First-principles data

thallium gold chloride Tl5AuCl4 (I4/m, #87), Mössbauer hyperfine parameters of 197Au; r²SCAN+rVV10; Mössbauer quadrupole splitting of gold: -0.22 mm/s; Vzz at the Au nucleus: -2.09 ×10²¹ V/m²; electric field gradient asymmetry η at the gold nucleus: 0.00
orthorhombic perovskite barium zirconium trisulfide; r²SCAN + SOC (remark: The undoped crystal's own electrons and holes change the coefficient by 10 μV/K or more up to 10¹⁸ per cm³ at 900 K, and the second set's often at heavier doping and lower temperature too. Those values hang on the gap, and on giving electrons and holes the same relaxation time. r2SCAN usually makes a gap too narrow. HSE06 gives these bands a gap of 1.75 eV); Seebeck coefficient at zero doping and 600 K with 1/τ(E) ∝ DOS(E): -1038 uV/K
Ag2PdCr2S6 (C2/m); r²SCAN + SOC; local orbital moment on Cr with [1 0 −0.19] as the spin quantisation axis: -0.018 Bohr magnetons
iron palladium antimonide FePd12Sb3 (P4/mmm, #123); r²SCAN + SOC; MAE per unit volume: -0.27 MJ/m³; magnetocrystalline anisotropy energy: -0.43 meV per magnetic atom
BiIn3Te4 (Immm); r²SCAN+rVV10; ħω of the lowest plasmon: 14.13 eV; energy width ΔE of the hyperbolic window: 0.00 eV
Ag4AuIn intermetallic (C2/m, #12); r2SCAN; Vzz at the Au nucleus: 4.29 ×10²¹ V/m²; electric field gradient asymmetry η at the gold nucleus: 0.38; abs(CQ) for Au: 56.8 MHz; highest ν_NQR(Au): 29.1 MHz
Ca3AuSn3 intermetallic (C2/m, #12), Mössbauer hyperfine parameters of 197Au; r2SCAN; Mössbauer quadrupole splitting of gold: 1.90 mm/s; Vzz at the Au nucleus: 17.8 ×10²¹ V/m²; electric field gradient asymmetry η at the gold nucleus: 0.21
monolayer GeBi2Te4 stacked on monolayer SnS; r²SCAN+rVV10 with HSE06 band edges (remark: this method failed a lab check: barrier for holes); valence band lineup (bottom layer measured from the top layer): 0.118 eV